Computed values

* monteponite (cadmium oxide), phosphorus substitutional on oxygen, 1 in 16: DFT (PBE) (remark: doubtful: the moment doesn't fit the electron count, so bands are partly filled on this k-mesh) net spin magnetisation per cell 0.852 Bohr magnetons, maximum spin magnetic moment on a single atom 0.139 Bohr magnetons
* CoNiAl2 in Pmma, neutral Co-on-Ni antisite, 32-atom cell: DFT (PBE) DOS within ~0.4 eV of EF 0.538 states/eV per atom, degree of spin polarisation around EF 1.16 %, net spin magnetisation per cell 1.72 Bohr magnetons, maximum spin magnetic moment on a single atom 0.504 Bohr magnetons
* HfVSe4 in P21/c, (001) surface, 8.9 Å film: r2SCAN meta-GGA vacuum work function 5.40 eV
* AlFeMo in I4mm, (100) slab, 4.2 Å film: DFT (PBEsol) (remark: doubtful) vacuum work function 4.12 eV
* wurtzite germanium carbide in P6_3mc: PET-OMAD-S+D3(BJ) (machine-learned potential) volume 11.7 A^3/atom
* Cu2NF in P-4m2, carbon substitutional on nitrogen, 25% C: DFT (PBE) a-axis lattice constant 2.902 angstrom, cell length c 5.681 angstrom, mean dopant-site bond length (CN = 4) 1.889 angstrom, change in average atomic volume -0.986 %
* ordered Mg0.5Zn0.5O in P4/mmm: WC (remark: doubtful: it includes the strain energy of another functional's geometry) alloy formation enthalpy from the Fm-3m parent compounds MgO and ZnO -9.175 meV per atom
* NbZrHfN3 in I4mm: DFT (PBEsol) (remark: doubtful) DOS within ~0.4 eV of EF 0.325 states/eV per atom
* W3GeSi5 in C2: DFT-LDA calculated bandgap 0.00 eV
* ZnMg2O3 in C2/c, indium substitutional on zinc, 1 in 6: LAK (remark: doubtful: it includes the strain energy of another functional's geometry) substitution energy E_sub 2.81 eV
* Sn2Hf2S3Se5 in Cm: rev-vdW-DF2 (remark: doubtful: it includes the strain energy of another functional's geometry) ΔHf -0.95 eV per atom
* MgZn2Te3 in Pmm2: DFT (PBE) a-axis lattice constant 4.438 angstrom, lattice parameter b 13.35 angstrom, cell length c 6.305 angstrom
* Mg6Zn5In in Imm2: PBE+D3 calculated bandgap 0.00 eV
* zinc-blende cadmium telluride, (110) slab, 13.8 Å film: HSE06@PBE calculated bandgap 1.96 eV [experiment: bulk CdTe (F-43m): band gap = 1.5 eV (bulk)]
* ordered Mg0.6Zn0.4O in C2/m: DFT-LDA CBM effective mass 0.29 m₀
* NiNbSi in F-43m, (110) slab, 9.9 Å film: DFT (PBEsol) calculated bandgap 0.00 eV
* perovskite TiYO3 in Pnma, (100) slab, 5.7 Å film: SevenNet-0 (machine-learned potential) specific surface energy 0.96 J/m2
* InSb, (100) film, about 12 Å thick: r2SCAN meta-GGA DOS within ~0.2 eV of EF 0.319 states/eV per atom
* GaAl2As2Sb in P3m1, (11-20) surface, 8.3 Å film: DFT (PBEsol) specific surface energy 0.63 J/m2
* wurtzite magnesium telluride, (10-10) slab, 16.0 Å film: DFT (PBEsol) (remark: doubtful: it includes the strain energy of another functional's geometry) specific surface energy 0.37 J/m2
* SnGaCu6 in P-6m2: r2SCAN meta-GGA a-axis lattice constant 5.340 angstrom, cell length c 4.246 angstrom
* Al2InScO6 in R3, titanium substitutional on aluminum (site 1 of 2), 1 in 8: DFT (PBE) maximum spin magnetic moment on a single atom 0.682 Bohr magnetons
* ZnSnBr6, Al substituting for Sn in a sheet, 1 in 4: DFT (PBE) net spin magnetisation per cell 1 Bohr magnetons, maximum spin magnetic moment on a single atom 0.081 Bohr magnetons
* monoclinic GaInO3, (100) slab, 12.7 Å film: PBE+D3(BJ) conduction band minimum below the vacuum level 4.98 eV